Crystal, Method, Shortest bond from adsorbate C to surface Al [Å], Shortest bond from adsorbate O to surface Al [Å], C-H bond length within the adsorbate [Å], C-O bond length within the adsorbate [Å]
HCHO adsorbed on the Al-terminated Ni2Al3(10-11) surface, rev-vdW-DF2, 2.09, 1.88, 1.10, 1.49